Computed values

1. Si-I, Au(Si)–Te(Si) pair, charge +1, spin 1, about C3v symmetry, nucleus: Si with 4 Si at 2.34 to 2.36 Å, 3.86 Å from the atom with the most spin, mean of 6 alike: HSE06 (remark: the ground state is unsure; the isotropic part lacks core polarization) ²⁹Si a_iso -6.48 MHz, anisotropic part b of the silicon-29 hyperfine interaction (where A∥ = a + 2b) -2.16 MHz
2. 4H-SiC (P63mc), Mo on Si's site, 4H polytype, charge -1, spin 3/2, on the quasi-cubic site of Si, about Cs symmetry, nucleus: Si with 4 C at 1.83 to 1.89 Å, 3.12 Å from the atom with the most spin, mean of 2 alike: r²SCAN on HSE06 geometries (remark: the isotropic part lacks core polarization) ²⁹Si a_iso -14.4 MHz, anisotropic part b of the silicon-29 hyperfine interaction (where A∥ = a + 2b) -0.91 MHz